PBEsol on r2SCAN+rVV10 geometries run on perovskite-type BaTiO3, (001) film clamped to the lattice of SrMoO3, space group Cm, pseudocubic axes a ≤ b (remark: not checked against measurements) finished: average a-axis dynamical effective charge of oxygen = -3.15 e, site-averaged b-axis Born effective charge of oxygen = -3.15 e, mean O Born charge Z* parallel to the c axis = -2.81 e
PBEsol on r2SCAN+rVV10 geometries run on Al-doped rutile TiO2 with 2 Al replacing Ti and 1 O vacancy per 8 formula units, lowest-energy arrangement considered, -1% biaxial epitaxial strain, (100) film, SG P1, axes as in ideal rutile (remark: not checked against measurements) finished: average a-axis dynamical effective charge of oxygen = -2.57 e, site-averaged b-axis Born effective charge of oxygen = -2.51 e, mean O Born charge Z* parallel to the c axis = -3.03 e
PBEsol on r2SCAN+rVV10 geometries run on perovskite-type BaZrO3, coherently strained (001) film, biaxial ε_∥ = 0%, I4/mcm symmetry, referred to pseudocubic axes with b ≥ a (remark: not checked against measurements; its symmetry isn't settled) finished: average a-axis dynamical effective charge of oxygen = -2.95 e, site-averaged b-axis Born effective charge of oxygen = -2.95 e, mean O Born charge Z* parallel to the c axis = -2.96 e
PBEsol on r2SCAN+rVV10 geometries run on Ruddlesden–Popper (RP) compound Sr2ZrO4, (001) thin film, 0% in-plane biaxial strain, P42/ncm, ideal Ruddlesden-Popper setting with a ≤ b (remark: not checked against measurements) finished: average a-axis dynamical effective charge of oxygen = -2.64 e, site-averaged b-axis Born effective charge of oxygen = -2.64 e, mean O Born charge Z* parallel to the c axis = -2.56 e
PBEsol on r2SCAN+rVV10 geometries run on perovskite-type PbTiO3, fully relaxed, P4mm, pseudocubic setting, a ≤ b ≤ c (remark: not checked against measurements; functionals give different forms of the perovskite cell) finished: average a-axis dynamical effective charge of oxygen = -3.26 e, site-averaged b-axis Born effective charge of oxygen = -3.26 e, mean O Born charge Z* parallel to the c axis = -2.86 e
PBEsol on r2SCAN+rVV10 geometries run on anatase-phase TiO2 with 2 Lu substituted for Ti and 1 O atom removed in a cell of 12 formula units, most stable arrangement identified, P1 cell fully relaxed at 0 GPa, ideal anatase axis convention with a ≤ b (remark: not checked against measurements) finished: average a-axis dynamical effective charge of oxygen = -3.00 e, site-averaged b-axis Born effective charge of oxygen = -2.65 e, mean O Born charge Z* parallel to the c axis = -2.66 e
PBEsol on r2SCAN+rVV10 geometries run on perovskite-type LaScO3, (110) epilayer, +2% equibiaxial strain, Pnma, pseudocubic axes chosen so that a ≤ b (remark: not checked against measurements) finished: average a-axis dynamical effective charge of oxygen = -2.80 e, site-averaged b-axis Born effective charge of oxygen = -2.80 e, mean O Born charge Z* parallel to the c axis = -2.65 e
PBEsol on r2SCAN+rVV10 geometries run on anatase TiO2:Al,F (1 Al replacing Ti, 1 F replacing O, 8-formula-unit cell), lowest-energy configuration found, zero stress, space group Cm, ideal anatase axes with a ≤ b (remark: not checked against measurements) finished: average a-axis dynamical effective charge of oxygen = -2.92 e, site-averaged b-axis Born effective charge of oxygen = -3.16 e, mean O Born charge Z* parallel to the c axis = -2.62 e, average a-axis dynamical effective charge of fluorine = -2.18 e, site-averaged b-axis Born effective charge of fluorine = -0.78 e, mean F Born charge Z* parallel to the c axis = -1.63 e
PBEsol on r2SCAN+rVV10 geometries run on TiO2 (rutile phase, 8-f.u. supercell, 1 Ti replaced with Si), (110) film with in-plane lattice parameters fixed to those of SnO2, P1 symmetry, ideal rutile axes ordered a ≤ b (remark: not checked against measurements; for one orientation of the dopants) finished: average a-axis dynamical effective charge of oxygen = -2.60 e, site-averaged b-axis Born effective charge of oxygen = -2.54 e, mean O Born charge Z* parallel to the c axis = -2.81 e
PBEsol on r2SCAN+rVV10 geometries run on perovskite-type NaTaO3, Pnma, stress-free, axes a_pc ≤ b_pc ≤ c_pc (remark: not checked against measurements) finished: average a-axis dynamical effective charge of oxygen = -3.13 e, site-averaged b-axis Born effective charge of oxygen = -3.13 e, mean O Born charge Z* parallel to the c axis = -3.14 e
PBEsol on r2SCAN+rVV10 geometries run on Ruddlesden-Popper Sr5Ti4O13, (001) film at -3% biaxial strain, space group Ccce, the ideal Ruddlesden-Popper cell's axes a ≤ b (remark: not checked against measurements) finished: average a-axis dynamical effective charge of oxygen = -3.22 e, site-averaged b-axis Born effective charge of oxygen = -3.22 e, mean O Born charge Z* parallel to the c axis = -2.86 e
PBEsol on r2SCAN+rVV10 geometries run on coherent rutile TiO2/ZrO2 multilayer with periodic (110) stacking, space group P-1, 2 cation layers alternating with 2, stress-free, rutile prototype axes with b ≥ a (remark: not checked against measurements) finished: average a-axis dynamical effective charge of oxygen = -2.74 e, site-averaged b-axis Born effective charge of oxygen = -2.72 e, mean O Born charge Z* parallel to the c axis = -3.26 e
PBEsol on r2SCAN+rVV10 geometries run on TiO2 (rutile phase, 8-f.u. supercell, 1 Ti replaced with Hf), (110) epi layer, fully strained to RuO2, sp. gr. Cm, ideal rutile cell setting, a ≤ b (remark: not checked against measurements; for one orientation of the dopants; its symmetry isn't settled) finished: average a-axis dynamical effective charge of oxygen = -3.15 e, site-averaged b-axis Born effective charge of oxygen = -3.15 e, mean O Born charge Z* parallel to the c axis = -3.61 e
PBEsol on r2SCAN+rVV10 geometries run on anatase TiO2:Sr,F (1 Sr replacing Ti, 2 F replacing O, 8-formula-unit cell), most stable configuration found, cell and ions fully relaxed, P-42m symmetry, ideal anatase axes (a ≤ b) (remark: not checked against measurements) finished: average a-axis dynamical effective charge of oxygen = -2.95 e, site-averaged b-axis Born effective charge of oxygen = -2.95 e, mean O Born charge Z* parallel to the c axis = -2.84 e, average a-axis dynamical effective charge of fluorine = -2.15 e, site-averaged b-axis Born effective charge of fluorine = -2.15 e, mean F Born charge Z* parallel to the c axis = -0.91 e
PBEsol on r2SCAN+rVV10 geometries run on Ruddlesden–Popper (RP) compound Ba3Zr2O7, I4/mmm symmetry, relaxed to zero stress, a ≤ b along the ideal RP parent axes (remark: not checked against measurements; functionals give different space groups) finished: average a-axis dynamical effective charge of oxygen = -2.83 e, site-averaged b-axis Born effective charge of oxygen = -2.83 e, mean O Born charge Z* parallel to the c axis = -2.83 e
PBEsol on r2SCAN+rVV10 geometries run on a (111) superlattice of perovskite SrTiO3 and CaHfO3, 1 and 1 cation planes in turn, stress-free, space group Pc, pseudocubic axes a ≤ b ≤ c (remark: not checked against measurements) finished: average a-axis dynamical effective charge of oxygen = -2.91 e, site-averaged b-axis Born effective charge of oxygen = -2.92 e, mean O Born charge Z* parallel to the c axis = -2.92 e